crystal, space group, case, functional, remark, result
SiSn, P63mc, -1% biaxial strain in the (0001) plane, GFN1-xTB (tight binding), -, total energy per atom referenced to zero strain 1.668 meV atom⁻¹; ⟨σ∥⟩ (tension positive) -0.997 GPa
Au2BaBP, I4mm, -, HSE06, -, calculated band gap 0.0 eV
TaWMo3, I4mm, -, r2SCAN, -, unit cell dimension a 3.175 Å; lattice constant c 15.97 Å; ρ_calc 13.47 g cm⁻³; average nearest-neighbor distance 2.733 Å
ordered LiTlS0.5Te1.5, C2, +1% isotropic strain within the (001) plane, TASK, -, calculated minimum direct band gap 1.372 eV
ZnNiPtZr, I-4m2, -, HSE06, -, N(E) within ~0.2 eV of EF 0.505 states/eV per atom; ⟨vF⟩ 5.742 10⁵ m/s
MoPt2, Immm, -0.5% uniaxial strain along [100], HSE06, without LO-TO splitting, highest phonon wavenumber at q = 0 (without LO–TO splitting) 188 cm⁻¹
Mo2Si3C5, R3m, +1% isotropic strain within the (0001) plane, PET-OMat-S (machine-learned potential), -, V/N 12 Å³ per atom
MoPt2-type Pt2V, Immm, -, SG4, -, N(E) within ~0.2 eV of EF 0.681 states/eV per atom; ⟨vF⟩ 4.662 10⁵ m/s
Co3RuZr2, R-3m, -, LDA, -, N(E) within ~0.2 eV of EF 1.168 states/eV per atom
AlPtSc, P-62m, lattice parameters set to ScPtGa values, r2SCAN+SOC, -, calculated band gap 0.0 eV
Zn3Be2Se4Te, R3m, "-3% equibiaxial strain in (11-20), other strain components zero", HSE06, -, frequency of the lowest Γ-point optical mode (negative values denote imaginary frequencies) 38.77 cm⁻¹
LiNCO, Cmcm, -, AFQMC, -, cohesive energy of the solid 4.458 eV/atom
VBaO2H, P4/mmm, -, r2SCAN, -, unit cell dimension a 4.005 Å; lattice constant c 3.895 Å; ρ_calc 5.882 g cm⁻³; average nearest-neighbor distance 2.139 Å
Nb4VC2N3, P-6m2, -, MACE-MPA-0 (machine-learned potential), -, C44 102.5 GPa; νH 0.327; longitudinal acoustic velocity (polycrystalline average) 8.506 km s⁻¹; transverse sound velocity vt of the polycrystalline aggregate 4.316 km s⁻¹; θD^el 651.2 K
TlInZnSiTe4, I222, -, BEEF-vdW, -, calculated band gap 0.4 eV
AlHf2C MAX phase, P63/mmc, -, r2SCAN+SOC, -, formation energy -0.8 eV/atom